Simulation summary

At the r2SCAN+rVV10 level, Ba2SbI (space group R-3m) shows an incompressibility of 24 GPa. According to r²SCAN, orthorhombic LaMnSi2 (space group No. 63) has an incompressibility of 85 GPa. At the r²SCAN level, orthorhombic LaRh5Si2 (space group No. 71) shows an incompressibility of 179 GPa. At the r²SCAN level, BaCu2Ge2 (space group I4/mmm) shows an incompressibility of 67 GPa. According to r2SCAN+rVV10, rhombohedral Ca2AsBr (space group No. 166) has an incompressibility of 37 GPa. According to r²SCAN, orthorhombic RhBi (space group No. 62) has an incompressibility of 125 GPa.